- amorphous HfO2 with 6.7 OH per nm², reaction [C8H17S]* + Hf(NMe2)4 → NMe2* + [C8H17S]Hf(NMe2)3 (Hf(NMe2)4 = tetrakis(dimethylamido)hafnium) at a full inhibitor layer of 1-octanethiol (bound by OctSH + OH* → C8H17S* + H2O; 4.2 per nm²), less one molecule per cell,, 1.19 nm² cell, gas at 10 Pa: transition-state theory on rev-vdW-DF2//r2SCAN+rVV10 (remark: not checked against measurements; from a constrained structure, not a true saddle; one patch of a glass that a learned potential made; the products lie above the transition state; the separated products may be too high; with estimated vibrations) log10 of net reaction events per site per second at 150 °C, disregarding competing reactions -12.5, log10 of net reaction events per site per second at 250 °C, disregarding competing reactions -11.6, log10 of net reaction events per site per second at 350 °C, disregarding competing reactions -10.9